DFT results

Al-terminated RuAl(100) with subsurface interstitial N, least tightly bound of 4 adsorbed N per cell (5.6 per nm²), incorporated at its most favorable site up to 2.15 Å into the slab, with the others kept on the surface by BEEF-vdW on rescaled rev-vdW-DF2 geometries (remark: the same calculation in rev-vdW-DF2 missed its lab check on pure metals; metastable, as a structure with another adatom moved lies lower) → energy with respect to surface-adsorbed N 1.54 eV